Computed values

Calculations on AlB<sub>2</sub>N<sub>3</sub> in Imm2 (-1% strain applied along the [010] axis) with PBEsol (remark: without LO-TO splitting) yield a highest optical phonon frequency at Γ of 947 cm-1.